First-principles data

a-TiO₂ slab with 4.1 surface OH per nm², HfCl4 adsorbed, cell footprint 1.46 nm², gas pressure set to 10 Pa / transition-state theory on optB88-vdW//r2SCAN+rVV10 (remark: not checked against measurements; one patch of a glass that a learned potential made) / log10 of the equilibrium fractional coverage by the intact molecule, ignoring reactions (250 °C): 0.0
polar o-Hf₀.₅Zr₀.₅O₂ co-doped with cation-site Ga (6.25%) and anion-site F (3.12%), cell and ions relaxed to zero stress, single Hf₁₅Zr₁₅Ga₂O₆₂F₂ SQS cell / HSE06 (remark: not checked against measurements) / mean optical permittivity: 4.45
bare RuAl(110), surface Ru atom (bonded to 6 Al and 4 Ru, and to P of the adsorbate; 0.1 Å above the adsorbate-free surface's top heavy atom) beside intact adsorbed PH3, coverage 1.00 per nm² / RPBE ΔSCF on r2SCAN+rVV10 geometries (remark: its lab check passed, but had no case like this; its calibration, in a metal, may not carry over; at best metastable, as a reacted form is lower) / core-level Ru 3d5/2 binding energy (from the Fermi level, calibrated to one measured line): 278.97 eV
gaseous Zn(C11H22N2OPS)2 (C11H22N2OPS has SMILES CC(C)P([S-])(=NC(=O)N1CCCC1)C(C)C), from the crystal with space group P-1, 2 formula units per primitive cell / rev-vdW-DF2 / dipole moment: 3.76 D / lowest harmonic wavenumber: 6 cm-1 / mean Zn-O bond length: 1.976 Å / mean Zn-S bond length: 2.306 Å
H interstitial near the amorphous Al₂O₃/amorphous In₃GaZn₂O₈ interface, 0.5 Å from interface 1 in a-In₃GaZn₂O₈, bonded to 1 O for q = +1 and to 1 In + 1 Zn for q = -1 / HISS (remark: one site in one model; one charge is only metastable; the glass itself may hold the carrier; its depth differs with its charge; the same calculation in HSE06 missed its lab check) / transition level above valence band of amorphous In3GaZn2O8 (+1/-1): 3.74 eV
C2 adsorbed on Co(0001) / optB88-vdW//rev-vdW-DF2 (remark: the same calculation in rev-vdW-DF2 missed its lab check) / formation energy (against CH4(g) and H2(g)): 3.44 eV
NbAs (I4₁md), unsupported (001) film with a thickness of 1.18 nm, made, 8 atomic layers thick, inequivalent surfaces, Nb-terminated top covered by an ordered oxygen overlayer at 8.3 atoms nm⁻² / r2SCAN / height of O above the film's highest atom: 1.01 Å / shortest distance from adsorbed O to Nb: 2.01 Å
4H-SiC (P6₃mc), cadmium dopant on a silicon site, Si_h site, net magnetic moment 3 μB when the charge is +1 and 2 μB when it is 0 / HISS (remark: such values missed their lab check) / relaxation energy (charge +1, from the geometry of charge 0): 0.31 eV / Huang Rhys factor (charge +1, from the geometry of charge 0): 5.3 / effective phonon energy (charge +1, along the +1/0 configuration coordinate): 47 meV / relaxation energy (charge 0, from the geometry of charge +1): 0.34 eV / Huang Rhys factor (charge 0, from the geometry of charge +1): 5.5 / effective phonon energy (charge 0, along the +1/0 configuration coordinate): 52 meV
ruthenium cluster (n = 3) on a bare WC(0001) substrate with an tungsten-terminated surface, lowest-energy structure found, unreacted with the surface / r2SCAN+rVV10 (remark: this method missed its lab check) / binding energy per atom against isolated adatoms (positive if bound): 0.23 eV / energy to detach one atom as an isolated adatom: 0.47 eV / energy per atom relative to the bulk metal: 0.47 eV / binding energy per atom against free atoms (positive if bound): 6.20 eV
β-Ga₂O₃ (C2/m), defect pair of a silicon dopant on a gallium site and an oxygen interstitial, -1 charge state, on the gallium site with 4 oxygen neighbors between 1.84 and 1.87 Å / r2SCAN (remark: such values missed their lab check, which had only other elements) / initial-state Ga 2p binding-energy shift from the perfect crystal (one atom 4.7 Å from the defect's centre): -0.76 eV
clean (110) facet of W, reaction C4H10O3P* + H2 → BuPO3H2 + H* at a full inhibitor layer of butylphosphonic acid (bound by BuPO3H2 → PC4H10O3* + ½ H2; 5.4 per nm²), cell footprint 1.48 nm², gas pressure set to 10 Pa / transition-state theory on r2SCAN+rVV10 (remark: this method missed its lab check on layers' densities and losses; the loss may only thin the layer) / log10 of the net rate per site in s⁻¹, ignoring competing reactions (150 °C): -23.5 / log10 of the net rate per site in s⁻¹, ignoring competing reactions (250 °C): -16.8 / log10 of the net rate per site in s⁻¹, ignoring competing reactions (350 °C): -12.4 / log10 of the net rate per site in s⁻¹, ignoring competing reactions (450 °C): -9.2
a-In-Zn-O (cation ratio In:Zn = 1:5), Zn atom (with a share of the trapped electrons; neighbours O at 1.92 and 2.03 Å; H at 2.01 Å; nearest metal Zn at 2.44 Å; 2.01 Å from the defect) at an O vacancy holding one H (charge -1; as H on metal; the missing O was bonded to 4 Zn; nearest metals Zn at 1.8 Å, Zn at 1.9 Å, Zn at 2.1 Å, Zn at 2.7 Å and Zn at 3.1 Å) / r2SCAN (remark: a learned potential made the glass; it may ionize in a larger cell; metals trap two of the electrons, and in HSE06 such forms are almost never as stable as charge +1) / gain of s electrons in the atom's sphere (relative to the same atom without the defect): 0.13
reaction Sc(acac)2* → Sc(acac)* + acac* on Al/Sc-terminated Al3Sc(111), acac: acetylacetonate / rev-vdW-DF2 (remark: this method missed its lab check; an earlier saddle may be higher) / activation barrier from the adsorbed reactant: 0.76 eV
CH₂CCCH₂CHC* → CH₂CCCHCHC* + H* on Ir(211) / optB88-vdW//rev-vdW-DF2 (remark: the same calculation in rev-vdW-DF2 missed its lab check) / activation barrier from the adsorbed reactant: 1.09 eV
amorphous oxide with a metal composition of In:Ga:Zn = 4:2:3, O atom (bonded to 1 In, 1 Ga and 2 Zn; 3.03 Å from the defect) at interstitial H (charge -1; as H on metal; nearest metals Ga at 1.6 Å, Zn at 2.0 Å, In at 2.7 Å, Zn at 3.0 Å and Zn at 3.3 Å) / HSE06 on r2SCAN geometries (remark: such values missed their lab check; a learned potential made the glass; usually not the lowest form at this charge) / quadrupole coupling C_Q of ¹⁷O: -2.30 MHz
amorphous In-Ga-Zn oxide (In:Ga:Zn = 1:2:1), O atom (neighbours Ga at 1.81 Å (which has 4 O), Ga at 1.92 Å (5 O), In at 2.19 Å (6 O); 1.67 Å from the defect) at an O vacancy (charge +2; the missing O was bonded to 3 Ga; nearest metals Ga at 2.0 Å, Ga at 2.1 Å, Ga at 2.2 Å, Zn at 2.7 Å and Zn at 3.1 Å) / r2SCAN ΔSCF (remark: not checked against measurements; a learned potential made the glass; without the cell's charged background, about 0.2 eV higher per unit of positive charge) / core-level O 1s binding-energy shift (relative to its element's mean in the defect-free film): 0.22 eV